First-principles data

Calculations on the aqueous cleavage of the Si-O bond of SiF3-OSi(CH3)3 (a cluster model of a silylated oxide or low-k film) by HF (3 further explicit waters, etchant at 1 mol/L, associative path) with PBE0-D3(BJ)/SMD//B3LYP-D4 (remark: this method missed its lab check; the change with temperature is unreliable) yield a log10 of the Eyring rate per bond in s⁻¹ (80 °C, 1 mol/L of etchant) of 3.9.